Relaxed structures from a DFT study of the etch step (*N)2Si(OH)2 + H2O(g) → (*N)Si(OH)3 + *NH (H2O breaking the Si-N back bond, with a neighbouring group of the surface as the proton's relay; once the site has reacted with 1 H2O) on amorphous Si3N4 with 4.3 NH2 and 4.3 NH per nm²

They can include metastable forms, forms that only their symmetry keeps from distorting, and reference structures, such as a clean host or a free molecule. Many lattices were held, and may come from another functional. Learned potentials proposed many of the starting structures, and made any amorphous part.

A slab (31 H, 45 N, 3 O and 31 Si atoms), relaxed in r2SCAN+rVV10 with the first 39 atoms held:
110
Lattice="10.7284 0 0 0.5929 10.8538 0 0 0 25" pbc="T T F"
H 2.188 4.547 6
H 5.754 2.33 6.18
H 10.494 4.261 6.169
H 3.997 7.335 6.398
H 6.981 8.052 6.418
H 3.483 2.948 6.589
H 6.258 10.457 6.727
H 5.228 4.859 6.786
Si 1.007 4.577 6.898
H 1.956 8.568 7.009
H 10.335 1.802 7.179
N 3.734 6.919 7.282
Si 5.192 1.868 7.478
N 3.711 2.662 7.536
N 8.811 6.255 7.483
H 2.967 10.382 7.474
N 5.474 0.144 7.553
H 8.732 0.884 7.606
H 11.187 8.916 7.608
N 0.959 6.191 7.706
Si 7.428 7.49 7.714
N 8.138 0.096 7.828
Si 4.791 5.75 7.882
Si 2.231 7.385 7.867
N 10.335 8.554 8.019
N 1.193 3.546 8.275
Si 10.277 6.88 8.401
N 3.258 10.443 8.433
Si 10.619 2.415 8.501
N 6.178 6.616 8.522
Si 6.697 0.455 8.707
N 6.376 2.136 8.839
Si 2.889 3.427 8.774
Si 9.291 9.658 8.783
Si 8.696 4.95 8.914
N 7.897 8.588 8.904
N 9.094 3.269 8.985
N 3.942 4.813 9.137
N 2.371 7.853 9.543
Si 2.253 0.785 9.643
N 0.533 1.136 9.554
Si 3.509 9.26 9.624
Si 7.462 3.052 9.828
N 9.816 5.965 9.792
N 7.275 4.756 9.872
N 3.022 2.283 10.033
N 5.002 8.614 9.988
Si 6.663 8.914 10.059
Si 6.443 6.213 10.211
N 9.653 10.442 10.301
N 7.116 10.535 10.343
Si 3.94 5.091 10.824
N 3.447 10.541 10.823
Si 10.487 0.294 10.868
Si 1.983 7.086 11.115
N 7.113 7.565 11.082
N 5.03 6.286 11.247
N 2.308 5.336 11.299
N 7.681 2.574 11.471
Si 10.058 5.796 11.451
Si 8.437 10.346 11.521
Si 3.645 2.44 11.65
N 4.632 3.788 11.603
Si 4.709 7.943 11.602
N 0.993 9.797 11.688
N 0.403 7.111 11.78
N 10.517 4.145 11.85
N 10.153 1.4 12.11
N 4.783 1.27 12.162
Si 9.307 2.854 12.246
N 3.053 8.008 12.157
Si 4.483 10.68 12.247
Si 1.454 4.157 12.314
N 8.987 8.891 12.436
Si 6.428 1.806 12.542
H 5.085 3.999 12.491
N 8.776 6.047 12.548
Si 10.684 8.647 12.465
N 5.405 9.246 12.503
Si 7.944 7.527 12.562
N 2.278 2.681 12.731
Si 2.24 9.474 12.847
N 7.375 0.424 12.879
H 10.447 1.082 13.033
H 8.608 5.338 13.254
N 3.216 10.76 13.418
H 5.687 9.062 13.462
H 7.889 10.74 13.73
N 6.124 2.846 13.871
N 9.024 3.196 13.934
N 1.45 5.113 13.918
N 0.944 8.889 13.909
H 0.647 5.735 13.981
H 2.284 5.695 13.979
N 7.049 7.588 14.049
Si 2.121 1.528 14.195
H 6.859 3.363 14.329
H 6.574 6.741 14.334
H 8.588 2.414 14.417
H 9.919 3.338 14.398
H 5.378 2.533 14.485
H 1.115 10.774 14.6
O 0.635 0.885 14.699
H 1.449 4.328 14.678
H 1.082 8.216 14.652
H 7.558 7.964 14.84
O 3.543 1.545 15.098
O 1.546 2.977 15.23
H 3.46 2.262 15.736
H 0.897 2.628 15.849

A slab (31 H, 45 N, 3 O and 31 Si atoms), relaxed in r2SCAN+rVV10 with the first 39 atoms held:
110
Lattice="10.7284 0 0 0.5929 10.8538 0 0 0 25" pbc="T T F"
H 2.188 4.547 6
H 5.754 2.33 6.18
H 10.494 4.261 6.169
H 3.997 7.335 6.398
H 6.981 8.052 6.418
H 3.483 2.948 6.589
H 6.258 10.457 6.727
H 5.228 4.859 6.786
Si 1.007 4.577 6.898
H 1.956 8.568 7.009
H 10.335 1.802 7.179
N 3.734 6.919 7.282
Si 5.192 1.868 7.478
N 3.711 2.662 7.536
N 8.811 6.255 7.483
H 2.967 10.382 7.474
N 5.474 0.144 7.553
H 8.732 0.884 7.606
H 11.187 8.916 7.608
N 0.959 6.191 7.706
Si 7.428 7.49 7.714
N 8.138 0.096 7.828
Si 4.791 5.75 7.882
Si 2.231 7.385 7.867
N 10.335 8.554 8.019
N 1.193 3.546 8.275
Si 10.277 6.88 8.401
N 3.258 10.443 8.433
Si 10.619 2.415 8.501
N 6.178 6.616 8.522
Si 6.697 0.455 8.707
N 6.376 2.136 8.839
Si 2.889 3.427 8.774
Si 9.291 9.658 8.783
Si 8.696 4.95 8.914
N 7.897 8.588 8.904
N 9.094 3.269 8.985
N 3.942 4.813 9.137
N 2.371 7.853 9.543
Si 2.251 0.785 9.641
N 0.533 1.147 9.578
Si 3.504 9.257 9.626
Si 7.46 3.056 9.819
N 9.821 5.964 9.792
N 7.273 4.759 9.864
N 3.055 2.267 10
N 4.998 8.614 9.995
Si 6.661 8.912 10.058
Si 6.446 6.215 10.212
N 9.655 10.434 10.303
N 7.116 10.532 10.347
Si 3.948 5.085 10.825
N 3.437 10.541 10.827
Si 10.472 0.298 10.888
Si 1.994 7.079 11.132
N 7.113 7.569 11.085
N 2.324 5.324 11.339
N 5.033 6.283 11.253
N 7.675 2.581 11.456
Si 10.071 5.786 11.451
Si 8.435 10.318 11.525
Si 3.665 2.431 11.615
N 4.677 3.771 11.564
Si 4.711 7.938 11.611
N 1.001 9.813 11.714
N 10.53 4.128 11.835
N 0.416 7.096 11.797
N 4.793 1.259 12.141
N 10.068 1.38 12.148
Si 9.272 2.875 12.243
N 3.056 8.02 12.164
Si 4.494 10.677 12.217
Si 1.47 4.063 12.263
N 9.009 8.875 12.425
Si 6.433 1.788 12.516
H 5.077 4.017 12.463
N 8.76 6.019 12.52
Si 10.698 8.638 12.478
N 5.394 9.244 12.508
N 2.299 2.62 12.641
Si 7.963 7.514 12.559
N 7.278 0.345 12.866
Si 2.229 9.472 12.887
H 10.636 1.242 12.979
H 8.68 5.33 13.266
N 3.241 10.763 13.443
H 5.718 9.084 13.456
H 7.77 0.216 13.737
N 6.215 2.779 13.902
N 8.945 3.34 13.886
N 0.947 8.869 13.922
H 6.645 3.688 13.974
N 1.478 4.857 13.993
H 0.914 5.707 14.034
N 7.096 7.583 14.059
Si 2.289 1.438 14.303
H 5.285 2.744 14.318
H 2.437 5.078 14.258
H 8.236 2.802 14.375
H 9.81 3.254 14.41
H 6.816 6.713 14.49
O 0.751 2.111 14.6
H 1.132 4.136 14.638
H 1.066 8.212 14.681
H 7.478 8.207 14.758
O 3.545 2.404 14.884
H 0.454 1.647 15.396
H 3.732 2.056 15.766
H 2.98 10.554 15.777
O 2.141 0.623 15.855

A slab (31 H, 45 N, 3 O and 31 Si atoms), relaxed in r2SCAN+rVV10 with the first 39 atoms held:
110
Lattice="10.7284 0 0 0.5929 10.8538 0 0 0 25" pbc="T T F"
H 2.188 4.547 6
H 5.754 2.33 6.18
H 10.494 4.261 6.169
H 3.997 7.335 6.398
H 6.981 8.052 6.418
H 3.483 2.948 6.589
H 6.258 10.457 6.727
H 5.228 4.859 6.786
Si 1.007 4.577 6.898
H 1.956 8.568 7.009
H 10.335 1.802 7.179
N 3.734 6.919 7.282
Si 5.192 1.868 7.478
N 3.711 2.662 7.536
N 8.811 6.255 7.483
H 2.967 10.382 7.474
N 5.474 0.144 7.553
H 8.732 0.884 7.606
H 11.187 8.916 7.608
N 0.959 6.191 7.706
Si 7.428 7.49 7.714
N 8.138 0.096 7.828
Si 4.791 5.75 7.882
Si 2.231 7.385 7.867
N 10.335 8.554 8.019
N 1.193 3.546 8.275
Si 10.277 6.88 8.401
N 3.258 10.443 8.433
Si 10.619 2.415 8.501
N 6.178 6.616 8.522
Si 6.697 0.455 8.707
N 6.376 2.136 8.839
Si 2.889 3.427 8.774
Si 9.291 9.658 8.783
Si 8.696 4.95 8.914
N 7.897 8.588 8.904
N 9.094 3.269 8.985
N 3.942 4.813 9.137
N 2.371 7.853 9.543
Si 2.262 0.792 9.637
N 0.541 1.126 9.557
Si 3.484 9.267 9.64
Si 7.46 3.049 9.829
N 9.795 5.98 9.79
N 7.276 4.754 9.876
N 3.092 2.247 9.983
N 4.983 8.637 10.017
Si 6.65 8.909 10.043
Si 6.436 6.207 10.212
N 7.097 10.531 10.344
N 9.643 10.464 10.322
Si 3.928 5.085 10.819
Si 10.485 0.293 10.889
N 3.389 10.543 10.863
Si 1.954 7.089 11.091
N 7.085 7.573 11.076
N 5.023 6.274 11.236
N 2.285 5.375 11.252
N 7.667 2.555 11.474
Si 10.006 5.824 11.455
Si 8.406 10.339 11.522
N 4.638 3.773 11.587
Si 4.708 7.92 11.611
Si 3.575 2.459 11.657
N 0.966 9.791 11.744
N 10.456 4.19 11.841
N 11.098 7.12 11.755
N 10.27 1.487 12.112
N 4.71 1.265 12.223
Si 9.28 2.868 12.241
Si 1.418 4.168 12.185
N 3.038 7.962 12.155
H 0.525 1.824 12.263
Si 4.439 10.661 12.268
N 8.94 8.892 12.429
Si 6.38 1.799 12.548
N 2.169 2.751 12.525
H 5.035 4.04 12.481
Si 10.63 8.629 12.479
N 8.733 6.073 12.568
Si 7.882 7.537 12.58
N 5.384 9.221 12.555
N 7.364 0.434 12.869
Si 2.184 9.337 12.89
H 8.576 5.318 13.231
N 3.229 10.529 13.54
H 5.354 9.038 13.553
H 7.961 10.792 13.748
N 6.124 2.776 13.933
N 8.953 3.268 13.912
N 1.452 5.039 13.93
H 2.151 5.784 13.929
N 0.892 8.766 13.929
H 0.187 1.131 13.978
N 6.982 7.464 14.059
H 6.672 3.582 14.186
H 0.559 5.447 14.202
H 8.357 2.595 14.387
H 5.218 2.717 14.381
H 9.829 3.265 14.43
H 1.729 4.31 14.591
H 0.998 8.038 14.622
H 6.911 8.299 14.622
H 7.234 6.691 14.661
O 0.675 1.233 14.819
Si 2.172 0.593 14.906
O 3.311 1.737 15.258
H 3.669 1.585 16.138
O 2.773 10.511 16.27
H 1.909 10.136 16.461

A slab (31 H, 45 N, 3 O and 31 Si atoms), relaxed in r2SCAN+rVV10 with the first 39 atoms held:
110
Lattice="10.7284 0 0 0.5929 10.8538 0 0 0 25" pbc="T T F"
H 2.188 4.547 6
H 5.754 2.33 6.18
H 10.494 4.261 6.169
H 3.997 7.335 6.398
H 6.981 8.052 6.418
H 3.483 2.948 6.589
H 6.258 10.457 6.727
H 5.228 4.859 6.786
Si 1.007 4.577 6.898
H 1.956 8.568 7.009
H 10.335 1.802 7.179
N 3.734 6.919 7.282
Si 5.192 1.868 7.478
N 3.711 2.662 7.536
N 8.811 6.255 7.483
H 2.967 10.382 7.474
N 5.474 0.144 7.553
H 8.732 0.884 7.606
H 11.187 8.916 7.608
N 0.959 6.191 7.706
Si 7.428 7.49 7.714
N 8.138 0.096 7.828
Si 4.791 5.75 7.882
Si 2.231 7.385 7.867
N 10.335 8.554 8.019
N 1.193 3.546 8.275
Si 10.277 6.88 8.401
N 3.258 10.443 8.433
Si 10.619 2.415 8.501
N 6.178 6.616 8.522
Si 6.697 0.455 8.707
N 6.376 2.136 8.839
Si 2.889 3.427 8.774
Si 9.291 9.658 8.783
Si 8.696 4.95 8.914
N 7.897 8.588 8.904
N 9.094 3.269 8.985
N 3.942 4.813 9.137
N 2.371 7.853 9.543
Si 2.263 0.791 9.638
N 0.541 1.122 9.554
Si 3.488 9.267 9.634
Si 7.461 3.047 9.829
N 9.799 5.976 9.788
N 7.277 4.752 9.877
N 3.088 2.248 9.984
N 4.983 8.624 9.991
Si 6.649 8.912 10.049
Si 6.44 6.206 10.21
N 7.101 10.534 10.341
N 9.645 10.455 10.326
Si 3.934 5.088 10.821
Si 10.49 0.287 10.887
N 3.395 10.542 10.862
Si 1.954 7.089 11.087
N 7.1 7.568 11.074
N 2.288 5.376 11.25
N 5.03 6.279 11.246
N 7.676 2.546 11.473
Si 10.013 5.817 11.451
Si 8.406 10.341 11.525
N 4.644 3.774 11.578
Si 4.701 7.93 11.595
Si 3.579 2.464 11.657
N 0.972 9.785 11.743
N 10.462 4.186 11.845
N 11.099 7.117 11.755
N 10.279 1.481 12.109
N 4.712 1.272 12.227
Si 9.29 2.861 12.239
Si 1.426 4.169 12.186
N 3.039 7.961 12.153
H 0.533 1.817 12.263
Si 4.443 10.666 12.268
N 8.945 8.895 12.449
Si 6.382 1.802 12.549
N 2.178 2.757 12.535
H 5.059 4.017 12.474
Si 10.636 8.627 12.481
N 5.397 9.239 12.493
N 8.736 6.063 12.557
Si 7.9 7.533 12.572
N 7.366 0.436 12.876
Si 2.19 9.335 12.89
H 8.585 5.337 13.251
H 5.616 9.039 13.465
N 3.235 10.524 13.541
H 7.913 10.764 13.738
N 6.108 2.816 13.901
N 8.971 3.233 13.921
N 1.461 5.061 13.923
H 2.124 5.838 13.892
N 0.898 8.763 13.93
H 0.234 1.151 14.002
N 7.002 7.573 14.058
H 0.558 5.434 14.213
H 6.776 3.452 14.303
H 8.459 2.49 14.39
H 5.265 2.66 14.44
H 9.859 3.287 14.416
H 6.65 6.69 14.407
H 1.784 4.357 14.588
H 1.009 8.034 14.622
O 0.716 1.239 14.846
H 7.429 8.088 14.817
Si 2.199 0.558 14.928
O 3.375 1.657 15.303
H 3.673 1.521 16.208
O 2.757 10.452 16.273
H 1.87 10.138 16.468

A slab (31 H, 45 N, 3 O and 31 Si atoms), relaxed in r2SCAN+rVV10 with the first 39 atoms held:
110
Lattice="10.7284 0 0 0.5929 10.8538 0 0 0 25" pbc="T T F"
H 2.188 4.547 6
H 5.754 2.33 6.18
H 10.494 4.261 6.169
H 3.997 7.335 6.398
H 6.981 8.052 6.418
H 3.483 2.948 6.589
H 6.258 10.457 6.727
H 5.228 4.859 6.786
Si 1.007 4.577 6.898
H 1.956 8.568 7.009
H 10.335 1.802 7.179
N 3.734 6.919 7.282
Si 5.192 1.868 7.478
N 3.711 2.662 7.536
N 8.811 6.255 7.483
H 2.967 10.382 7.474
N 5.474 0.144 7.553
H 8.732 0.884 7.606
H 11.187 8.916 7.608
N 0.959 6.191 7.706
Si 7.428 7.49 7.714
N 8.138 0.096 7.828
Si 4.791 5.75 7.882
Si 2.231 7.385 7.867
N 10.335 8.554 8.019
N 1.193 3.546 8.275
Si 10.277 6.88 8.401
N 3.258 10.443 8.433
Si 10.619 2.415 8.501
N 6.178 6.616 8.522
Si 6.697 0.455 8.707
N 6.376 2.136 8.839
Si 2.889 3.427 8.774
Si 9.291 9.658 8.783
Si 8.696 4.95 8.914
N 7.897 8.588 8.904
N 9.094 3.269 8.985
N 3.942 4.813 9.137
N 2.371 7.853 9.543
Si 2.253 0.782 9.642
N 0.538 1.118 9.554
Si 3.491 9.261 9.637
Si 7.47 3.044 9.833
N 9.796 5.974 9.779
N 7.277 4.746 9.874
N 3.042 2.266 10.014
N 4.989 8.624 9.983
Si 6.653 8.913 10.051
Si 6.448 6.203 10.208
N 9.649 10.449 10.325
N 7.107 10.535 10.346
Si 3.944 5.086 10.824
Si 10.49 0.279 10.887
N 3.412 10.551 10.863
Si 1.975 7.063 11.089
N 7.102 7.567 11.072
N 5.042 6.274 11.243
N 2.314 5.352 11.284
Si 10.032 5.798 11.433
N 7.703 2.535 11.472
N 4.704 3.769 11.539
Si 8.418 10.325 11.528
Si 3.676 2.451 11.61
Si 4.717 7.925 11.586
N 11.109 7.112 11.715
N 0.98 9.788 11.747
N 10.503 4.171 11.805
N 10.276 1.466 12.119
N 3.059 7.965 12.122
N 4.737 1.261 12.245
Si 9.325 2.88 12.244
H 0.519 1.77 12.307
Si 4.456 10.65 12.278
H 5.136 3.995 12.434
Si 1.414 4.295 12.382
N 8.963 8.879 12.441
N 8.746 6.044 12.528
Si 10.654 8.605 12.465
N 5.416 9.234 12.484
Si 6.432 1.792 12.56
N 2.279 2.805 12.583
Si 7.918 7.517 12.561
N 7.39 0.415 12.887
Si 2.201 9.301 12.874
H 8.626 5.35 13.259
H 5.691 9.03 13.443
N 3.24 10.493 13.54
H 2.429 2.642 13.579
H 7.956 10.748 13.751
N 6.154 2.853 13.876
N 9.035 3.269 13.919
N 0.924 8.706 13.914
H 0.146 0.985 14.031
N 1.275 4.879 14.009
N 7.02 7.571 14.046
H 0.644 5.661 14.138
H 6.911 3.376 14.291
H 9.906 3.587 14.344
H 6.553 6.718 14.331
H 8.71 2.482 14.473
H 5.409 2.605 14.515
H 2.136 5.071 14.509
H 1.076 7.897 14.505
H 7.524 7.951 14.837
O 0.64 1.038 14.87
Si 2.142 0.411 14.968
O 3.254 1.603 15.251
H 3.171 1.991 16.126
O 2.763 10.321 16.306
H 1.92 9.89 16.472

A slab (31 H, 45 N, 3 O and 31 Si atoms), relaxed in r2SCAN+rVV10 with the first 39 atoms held:
110
Lattice="10.7284 0 0 0.5929 10.8538 0 0 0 25" pbc="T T F"
H 2.188 4.547 6
H 5.754 2.33 6.18
H 10.494 4.261 6.169
H 3.997 7.335 6.398
H 6.981 8.052 6.418
H 3.483 2.948 6.589
H 6.258 10.457 6.727
H 5.228 4.859 6.786
Si 1.007 4.577 6.898
H 1.956 8.568 7.009
H 10.335 1.802 7.179
N 3.734 6.919 7.282
Si 5.192 1.868 7.478
N 3.711 2.662 7.536
N 8.811 6.255 7.483
H 2.967 10.382 7.474
N 5.474 0.144 7.553
H 8.732 0.884 7.606
H 11.187 8.916 7.608
N 0.959 6.191 7.706
Si 7.428 7.49 7.714
N 8.138 0.096 7.828
Si 4.791 5.75 7.882
Si 2.231 7.385 7.867
N 10.335 8.554 8.019
N 1.193 3.546 8.275
Si 10.277 6.88 8.401
N 3.258 10.443 8.433
Si 10.619 2.415 8.501
N 6.178 6.616 8.522
Si 6.697 0.455 8.707
N 6.376 2.136 8.839
Si 2.889 3.427 8.774
Si 9.291 9.658 8.783
Si 8.696 4.95 8.914
N 7.897 8.588 8.904
N 9.094 3.269 8.985
N 3.942 4.813 9.137
N 2.371 7.853 9.543
Si 2.256 0.786 9.637
N 0.538 1.143 9.566
Si 3.498 9.256 9.628
Si 7.468 3.047 9.832
N 9.807 5.97 9.784
N 7.274 4.751 9.873
N 3.055 2.264 10.004
N 4.998 8.629 9.999
Si 6.662 8.909 10.053
Si 6.441 6.206 10.212
N 9.663 10.447 10.301
N 7.117 10.53 10.344
Si 3.936 5.086 10.831
N 3.431 10.547 10.834
Si 10.491 0.304 10.878
Si 2.002 7.057 11.129
N 7.1 7.567 11.084
N 5.027 6.286 11.244
N 2.322 5.324 11.343
Si 10.075 5.772 11.437
N 7.705 2.55 11.471
Si 8.442 10.346 11.51
Si 3.691 2.442 11.597
N 4.689 3.777 11.554
Si 4.714 7.938 11.605
N 0.408 7.103 11.741
N 0.982 9.818 11.732
N 10.54 4.133 11.798
N 10.153 1.406 12.127
N 4.791 1.259 12.177
N 3.056 8.026 12.153
Si 4.49 10.667 12.226
Si 9.335 2.892 12.257
Si 1.447 4.171 12.438
Si 10.681 8.611 12.431
N 8.989 8.886 12.416
Si 6.451 1.814 12.544
H 5.119 3.992 12.453
N 8.772 6.032 12.515
N 5.399 9.242 12.525
Si 7.953 7.511 12.551
N 2.324 2.662 12.656
N 7.38 0.407 12.909
Si 2.216 9.439 12.877
H 10.375 1.037 13.041
H 8.679 5.363 13.274
H 5.669 9.043 13.486
N 3.215 10.736 13.454
H 7.582 10.612 13.589
N 6.16 2.868 13.853
N 9.052 3.283 13.921
N 0.928 8.796 13.91
Si 2.242 1.514 13.98
N 1.293 4.766 14.048
N 7.08 7.6 14.051
H 0.851 5.665 14.182
H 8.869 0.178 14.293
H 6.882 3.447 14.253
H 6.592 6.761 14.342
H 5.356 2.695 14.447
H 9.935 3.556 14.356
H 8.639 2.558 14.498
H 1.103 8.021 14.54
H 2.079 4.656 14.676
H 10.611 10.055 14.704
O 0.893 1.62 14.848
H 7.629 7.944 14.83
H 0.128 0.995 14.929
O 9.532 0.018 14.991
O 3.463 2.017 14.988
H 3.442 1.578 15.844

A slab (31 H, 45 N, 3 O and 31 Si atoms), relaxed in r2SCAN+rVV10 with the first 39 atoms held:
110
Lattice="10.7284 0 0 0.5929 10.8538 0 0 0 25" pbc="T T F"
H 2.188 4.547 6
H 5.754 2.33 6.18
H 10.494 4.261 6.169
H 3.997 7.335 6.398
H 6.981 8.052 6.418
H 3.483 2.948 6.589
H 6.258 10.457 6.727
H 5.228 4.859 6.786
Si 1.007 4.577 6.898
H 1.956 8.568 7.009
H 10.335 1.802 7.179
N 3.734 6.919 7.282
Si 5.192 1.868 7.478
N 3.711 2.662 7.536
N 8.811 6.255 7.483
H 2.967 10.382 7.474
N 5.474 0.144 7.553
H 8.732 0.884 7.606
H 11.187 8.916 7.608
N 0.959 6.191 7.706
Si 7.428 7.49 7.714
N 8.138 0.096 7.828
Si 4.791 5.75 7.882
Si 2.231 7.385 7.867
N 10.335 8.554 8.019
N 1.193 3.546 8.275
Si 10.277 6.88 8.401
N 3.258 10.443 8.433
Si 10.619 2.415 8.501
N 6.178 6.616 8.522
Si 6.697 0.455 8.707
N 6.376 2.136 8.839
Si 2.889 3.427 8.774
Si 9.291 9.658 8.783
Si 8.696 4.95 8.914
N 7.897 8.588 8.904
N 9.094 3.269 8.985
N 3.942 4.813 9.137
N 2.371 7.853 9.543
Si 2.252 0.782 9.642
N 0.536 1.153 9.584
Si 3.502 9.253 9.627
Si 7.466 3.053 9.83
N 9.814 5.965 9.784
N 7.273 4.756 9.863
N 3.059 2.26 9.996
N 4.999 8.619 9.992
Si 6.662 8.911 10.056
Si 6.446 6.21 10.21
N 9.666 10.432 10.3
N 7.12 10.531 10.349
Si 3.953 5.081 10.831
N 3.439 10.543 10.837
Si 10.484 0.298 10.889
Si 2.01 7.055 11.131
N 7.103 7.569 11.086
N 5.035 6.282 11.248
N 2.342 5.316 11.367
Si 10.079 5.765 11.435
N 7.705 2.58 11.466
N 4.726 3.77 11.527
Si 8.443 10.311 11.52
Si 3.733 2.436 11.566
Si 4.721 7.932 11.606
N 0.99 9.808 11.728
N 10.546 4.119 11.798
N 0.421 7.081 11.754
N 4.81 1.25 12.156
N 10.169 1.397 12.156
Si 9.332 2.877 12.24
N 3.063 8.022 12.152
Si 4.513 10.658 12.217
H 5.169 3.971 12.424
Si 1.457 4.149 12.413
Si 10.698 8.599 12.438
N 9.017 8.858 12.403
Si 6.476 1.78 12.538
N 8.772 6.016 12.508
N 5.399 9.232 12.514
N 2.374 2.67 12.64
Si 7.967 7.506 12.552
N 7.343 0.35 12.871
Si 2.221 9.438 12.875
H 10.165 0.939 13.063
H 8.628 5.327 13.239
H 5.801 9.064 13.432
N 3.227 10.736 13.456
H 7.831 0.184 13.748
N 6.188 2.832 13.849
Si 2.322 1.514 13.938
N 9.021 3.287 13.904
N 0.946 8.792 13.911
N 1.265 4.659 14.078
N 7.111 7.607 14.052
H 6.896 3.445 14.22
H 0.725 5.509 14.205
H 9.846 3.689 14.338
H 5.386 2.666 14.445
H 6.695 6.77 14.438
H 8.653 2.554 14.503
H 1.125 8.02 14.543
H 2.131 4.75 14.601
O 0.922 1.64 14.796
H 7.573 8.137 14.781
H 10.51 10.04 14.786
H 0.736 2.586 14.926
O 3.535 1.982 14.971
O 9.985 10.809 15.102
H 10.094 0.606 15.261
H 3.674 1.367 15.697

A slab (31 H, 45 N, 3 O and 31 Si atoms), relaxed in r2SCAN+rVV10 with the first 39 atoms held:
110
Lattice="10.7284 0 0 0.5929 10.8538 0 0 0 25" pbc="T T F"
H 2.188 4.547 6
H 5.754 2.33 6.18
H 10.494 4.261 6.169
H 3.997 7.335 6.398
H 6.981 8.052 6.418
H 3.483 2.948 6.589
H 6.258 10.457 6.727
H 5.228 4.859 6.786
Si 1.007 4.577 6.898
H 1.956 8.568 7.009
H 10.335 1.802 7.179
N 3.734 6.919 7.282
Si 5.192 1.868 7.478
N 3.711 2.662 7.536
N 8.811 6.255 7.483
H 2.967 10.382 7.474
N 5.474 0.144 7.553
H 8.732 0.884 7.606
H 11.187 8.916 7.608
N 0.959 6.191 7.706
Si 7.428 7.49 7.714
N 8.138 0.096 7.828
Si 4.791 5.75 7.882
Si 2.231 7.385 7.867
N 10.335 8.554 8.019
N 1.193 3.546 8.275
Si 10.277 6.88 8.401
N 3.258 10.443 8.433
Si 10.619 2.415 8.501
N 6.178 6.616 8.522
Si 6.697 0.455 8.707
N 6.376 2.136 8.839
Si 2.889 3.427 8.774
Si 9.291 9.658 8.783
Si 8.696 4.95 8.914
N 7.897 8.588 8.904
N 9.094 3.269 8.985
N 3.942 4.813 9.137
N 2.371 7.853 9.543
Si 2.255 0.785 9.637
N 0.538 1.14 9.563
Si 3.499 9.256 9.626
Si 7.466 3.048 9.831
N 9.807 5.97 9.784
N 7.275 4.751 9.874
N 3.054 2.264 10.003
N 4.999 8.627 9.995
Si 6.663 8.911 10.054
Si 6.441 6.207 10.212
N 9.66 10.449 10.301
N 7.118 10.532 10.345
Si 3.935 5.087 10.831
N 3.436 10.547 10.833
Si 10.484 0.307 10.877
Si 2.002 7.059 11.128
N 7.101 7.568 11.084
N 5.028 6.286 11.245
N 2.321 5.325 11.343
Si 10.076 5.777 11.438
N 7.699 2.548 11.47
Si 8.442 10.351 11.517
Si 3.69 2.442 11.595
N 4.685 3.778 11.556
Si 4.714 7.938 11.602
N 0.408 7.109 11.737
N 0.986 9.826 11.732
N 10.537 4.137 11.802
N 10.117 1.401 12.125
N 4.788 1.26 12.178
N 3.058 8.026 12.152
Si 4.494 10.666 12.225
Si 9.321 2.895 12.255
Si 1.445 4.174 12.438
Si 10.684 8.618 12.431
N 8.993 8.889 12.418
Si 6.446 1.812 12.549
H 5.119 3.991 12.454
N 8.78 6.041 12.523
N 5.402 9.241 12.518
Si 7.955 7.517 12.55
N 2.32 2.66 12.654
N 7.372 0.406 12.913
Si 2.22 9.44 12.874
H 10.578 1.175 12.997
H 8.668 5.361 13.27
H 5.708 9.045 13.469
N 3.221 10.735 13.455
H 7.605 10.619 13.615
N 6.154 2.868 13.856
N 9.041 3.298 13.918
N 0.934 8.795 13.908
Si 2.242 1.51 13.976
N 1.293 4.767 14.049
N 7.071 7.612 14.045
H 0.843 5.662 14.183
H 8.934 0.202 14.292
H 6.875 3.449 14.256
H 9.924 3.576 14.349
H 6.522 6.796 14.296
H 5.348 2.7 14.447
H 8.638 2.569 14.496
H 1.113 8.013 14.529
H 2.082 4.667 14.673
H 10.626 10.043 14.725
O 0.85 1.614 14.775
H 7.642 7.872 14.842
H 0.114 0.957 14.926
O 9.546 0 15.026
O 3.44 2.016 15.004
H 3.447 1.54 15.84
